HSE06 run on tetragonal Ni-Zn-Ga compound NiZnGa (P42/mmc, #131), neutral Ni(Ga) defect, 24-atom supercell, referenced to the pure elements (remark: doubtful: it includes the strain energy of another functional's geometry) finished: ΔE_f = 1.20 eV
r2SCAN+rVV10 run on orthorhombic rubidium cobalt selenide Rb2CoSe2 (Ibam, #72), neutral Co(i) defect, 30-atom supercell, referenced to the pure elements (remark: not the ground state; doubtful: it includes the strain energy of another functional's geometry) finished: ΔE_f = 1.93 eV
r²SCAN run on tetragonal NbSi4C5 (I-4m2, #119), N(C) defect (site 2 of 3), 1 out of 25 finished: lattice parameter a = 3.115 Å, cell length c = 22.81 Å, doped-site bond distance d_avg, averaged over the 4 nearest neighbours = 1.915 Å, change in average atomic volume = -0.520 %
r²SCAN run on orthorhombic titanium chromium nitride Ti3Cr2N5(001) (Immm, #71), 14.6 Å thick finished: nearest-neighbor distance averaged over all atoms = 2.053 Å, film thickness t from the outermost nuclear positions = 13.32 Å, shortest interatomic contact = 1.983 Å
optB88-vdW run on monoclinic Ti-Ta-Mo compound Ti2TaMo6(010) (C2/m, #12), 19.8 Å thick (remark: doubtful: it includes the strain energy of another functional's geometry) finished: surface energy γ = 2.82 J/m^2
HISS+SOC run on Au-In compound AuIn3, (100) thin film, ca. 10 Å thick finished: WF = 4.08 eV
PBEsol+D3(BJ) run on monoclinic Zn2Si2PSb3 (C2, #5) finished: formation energy = 0.11 eV per atom
optB88-vdW run on hexagonal InNb4SiC2 (P-6m2, #187), neutral Nb(i) defect, 32-atom supercell, referenced to the pure elements (remark: doubtful: it includes the strain energy of another functional's geometry) finished: ΔE_f = 2.20 eV
LDA run on PbGeTeO6 (P312) (remark: doubtful: it includes the strain energy of another functional's geometry) finished: formation energy = -1.66 eV per atom
optPBE-vdW run on cubic Pd-In compound Pd3In (Pm-3m, #221), Ge(In) defect, 1 out of 8 finished: energy of substitution = 0.34 eV
HSE06 run on trigonal cesium thorium iodide Cs2ThI6(0001) (P-3m1, #164), 13.7 Å thick finished: surface energy γ = 0.02 J/m^2
r²SCAN run on hexagonal scandium indium gallium nitride Sc4InGaN2 (P-6m2, #187) finished: DOS near E_F (about ±0.4 eV) = 0.473 states/eV per atom
SevenNet-l3i5 (machine-learned potential) run on tetragonal V-Pd compound VPd(110) (P4/mmm, #123), 9.4 Å thick finished: surface energy γ = 1.96 J/m^2
GGA-PBEsol run on AlB2-type vanadium diboride(10-11) (P6/mmm, #191), 3.9 Å thick finished: surface energy γ = 2.79 J/m^2
HSE06 run on tetragonal hafnium titanium vanadium germanide HfTiV2Ge2 (I4mm, #107), Nb(V) defect, 1 out of 10 (remark: doubtful: it includes the strain energy of another functional's geometry) finished: energy of substitution = 0.09 eV
LDA run on monoclinic CdNa2SiSe2S2 (C2, #5) finished: conduction-band effective mass = 0.23 mₑ
r²SCAN run on Bi2O2Te (I4/mmm), S substituting for Te, 1 in 5 finished: DOS near E_F (about ±0.4 eV) = 0.023 states/eV per atom
r2SCAN+rVV10 run on tetragonal thallium copper manganese selenide TlCuMnSe2 (I-4m2, #119), In(Mn) defect, 1 out of 5 (remark: not the ground state) finished: net μ_spin per cell = 19.04 Bohr magnetons, largest local spin magnetic moment μ_spin = 4.257 Bohr magnetons
HSE06 run on monoclinic cadmium mercury zinc sulfide Cd2HgZn3S6 (Pm, #6) finished: formation energy = -0.76 eV per atom
GGA-PBEsol run on monoclinic Mn-Co-Pt-Ni compound MnCoPt2Ni2(001) (P2/m, #10), 12.7 Å thick finished: net magnetization = 1.18 Bohr magnetons per atom
r2SCAN+SOC run on orthorhombic Mg-Zr compound MgZr3(001) (Pmmn, #59), 11.0 Å thick finished: surface energy γ = 1.42 J/m^2
r²SCAN run on monoclinic barium metavanadate (P21/c, #14) finished: formation energy = -2.85 eV per atom; vs lab value: BaV2O6 (C222): formation enthalpy = -2282 kJ/mol, or -2.6279 eV/atom (298 K)
HSEsol run on rhombohedral Mo-Ni compound Mo6Ni7 (R-3m, #166) finished: DOS near E_F (about ±0.4 eV) = 0.785 states/eV per atom
LDA run on monoclinic nickel gold silicide Ni4Au2Si7(001) (C2/m, #12), 7.5 Å thick (remark: doubtful: it includes the strain energy of another functional's geometry) finished: surface energy γ = 2.29 J/m^2
GGA-PBEsol run on tetragonal Mg-In-Bi compound Mg2InBi (P4/mmm, #123), Sb(Bi) defect, 1 out of 8 finished: energy of substitution = -0.13 eV
optPBE-vdW run on tetragonal Ta-Ir compound Ta4Ir5 (I4/mmm, #139), Ag(Ir) defect (next to 6 Ir and 6 Ta), 1 out of 15 (remark: doubtful: it includes the strain energy of another functional's geometry) finished: energy of substitution = 2.45 eV
GGA-PBEsol run on trigonal niobium molybdenum chromium nitride NbMo2CrN4 (P3m1, #156) finished: DOS near E_F (about ±0.4 eV) = 0.504 states/eV per atom
LDA run on tetragonal U-Ir-Sn compound U2Ir2Sn (P4/mbm, #127) finished: net magnetization = 0.33 Bohr magnetons per atom
optB88-vdW run on orthorhombic lead telluride (Cmcm, #63), Bi(Te) defect, 1 out of 16 (remark: doubtful: it includes the strain energy of another functional's geometry) finished: energy of substitution = 1.30 eV
SevenNet-0 (machine-learned potential) run on hexagonal zirconium gallium carbide Zr4GaC3 (P63/mmc, #194), neutral Ga(Zr) defect (6-fold site), 48-atom supercell, referenced to the pure elements finished: ΔE_f = 4.06 eV
HSE06 run on orthorhombic Ca-Ni compound Ca2Ni(001) (Cmcm, #63), 11.9 Å thick finished: calculated band gap = 0.00 eV
r2SCAN+SOC run on tetragonal titanium vanadium antimonide TiV5Sb2 (P-4m2, #115), neutral vanadium-on-titanium antisite, 32-atom supercell, referenced to the pure elements (remark: doubtful: it includes the strain energy of another functional's geometry) finished: ΔE_f = 0.06 eV